{"compound": "Cl-substituted GaN(0001) (8.6 NH2 replaced per nm², top Ga initially 75% NH2-capped and 25% NH3-capped)", "system": "surface unit cell of 1.05 nm²", "method": "r2SCAN+rVV10", "remark": "from a provisional projection; the polar slab has an unscreened field", "mean ICOHP of the intact Ga–N back bonds before modification, for surface Ga bonded to 1 Cl of the added atoms [eV]": -5.71, "back-bond strength as mean ICOHP after modification, intact Ga–N bonds of surface Ga bonded to 1 added Cl [eV]": -5.58}
{"compound": "β-Si3N4(0001) (6.0 OH nm⁻², 6.0 NH nm⁻²) covered with 5.3 nm⁻² of adsorbed HF", "system": "surface unit cell of 1.50 nm²", "method": "r2SCAN+rVV10", "remark": "a rebuilt layer, which a real surface needn't reach; from a provisional projection; the starting surface has a lower form", "mean ICOHP of the intact Si–N back bonds before modification, for surface Si bonded to 1 F of the added atoms [eV]": -8.11, "back-bond strength as mean ICOHP after modification, intact Si–N bonds of surface Si bonded to 1 added F [eV]": -8.42}
{"compound": "F-adsorbed HfN(100) (θ = 29.4 F/nm², initially adsorbate-free surface)", "system": "surface unit cell of 0.81 nm²", "method": "r2SCAN+rVV10", "remark": "a rebuilt layer, which a real surface needn't reach; from a provisional projection; the slab may be too thin", "mean ICOHP of the intact Hf–N back bonds before modification, for surface Hf bonded to 3 F of the added atoms [eV]": -3.83, "back-bond strength as mean ICOHP after modification, intact Hf–N bonds of surface Hf bonded to 3 added F [eV]": -4.32}
{"compound": "O-adsorbed ZrN(100) (θ = 19.1 O/nm², initially adsorbate-free surface)", "system": "surface unit cell of 0.84 nm²", "method": "r2SCAN+rVV10", "remark": "a rebuilt layer, which a real surface needn't reach; from a provisional projection; the slab may be too thin", "⟨ICOHP⟩ of intact Zr–N back bonds before modification (lifted surface Zr bearing 5 added O) [eV]": -3.58, "bond-averaged ICOHP after modification between a lifted surface Zr bound to 5 added O and the N neighbours to which it is still back-bonded [eV]": -4.48}